DFT results

Within r2SCAN, RuSi31 (I-43m) is found to have a net magnetic moment μ of 0.00 μB/atom.
Within HSE06, cristobalite-type germanium dioxide (P4_12_12) is found to have a net magnetic moment μ of 0.00 μB/atom.
Within r2SCAN, wolframite-type nickel molybdate is found to have a net magnetic moment μ of 0.00 μB/atom.
InGdBa35Ge15O4 (Pm) was studied in r2SCAN, where its net magnetic moment μ equals 0.00 μB/atom.
Within r2SCAN, Ti16O31 (C2/m) (remark: the magnetic order is undecided) is found to have a net magnetic moment μ of 0.02 μB/atom.
Within r2SCAN, Co8Fe (I4/mmm) is found to have a net magnetic moment μ of 1.94 μB/atom.
Nb2HgZn5 (P4/mmm) was studied in r2SCAN+rVV10, where its net magnetic moment μ equals 0.00 μB/atom.
Within r2SCAN+U, InMnF3 (Pm-3m) is found to have a net magnetic moment μ of 0.00 μB/atom.
Within r2SCAN, CoFe6Ge (P4/mmm) is found to have a net magnetic moment μ of 2.22 μB/atom.
Au2SiTe3 (Cmc2_1) was studied in HSE06, where its net magnetic moment μ equals 0.00 μB/atom.
Within r2SCANh, Ga8CuAg15B8O32 (C2) is found to have a net magnetic moment μ of 0.00 μB/atom.
Within r2SCAN, PdSiTe2 (I-42d) is found to have a net magnetic moment μ of 0.00 μB/atom.
Within r2SCAN, Co6Cu3LiO12 (P-31m) (remark: the magnetic order is undecided) is found to have a net magnetic moment μ of 0.01 μB/atom.
Pt6Mn13Sb13 (R3) was studied in r2SCAN, where its net magnetic moment μ equals 1.66 μB/atom.
AlNdBa2O5 (P2_1) was studied in r2SCAN+rVV10 (remark: 4f moments left out), where its net magnetic moment μ equals 0.00 μB/atom.
CeB2 (P6/mmm) was studied in r2SCAN, where its net magnetic moment μ equals 0.00 μB/atom.
Within HSE06, VAlO3 (R3c) is found to have a net magnetic moment μ of 0.40 μB/atom.
In15RhO24 (C2) was studied in HSE06, where its net magnetic moment μ equals 0.00 μB/atom.
Mn5RhIr4Pd (P4/mmm) was studied in r2SCAN (remark: the magnetic order is undecided), where its net magnetic moment μ equals 0.00 μB/atom.
In2Ca3N3 (I4/mmm) was studied in r2SCAN (remark: the magnetic order is undecided), where its net magnetic moment μ equals 0.06 μB/atom.
NiCu4Sb2 (R-3m) was studied in r2SCAN, where its net magnetic moment μ equals 0.00 μB/atom.
ordered SiTe0.25Se1.75 (P2) was studied in r2SCAN, where its net magnetic moment μ equals 0.00 μB/atom.
Within r2SCAN+rVV10, thorium monoxide (Fm-3m) is found to have a net magnetic moment μ of 0.00 μB/atom.
Within r2SCAN, CdLaB5O10 (P2_1/c) is found to have a net magnetic moment μ of 0.00 μB/atom.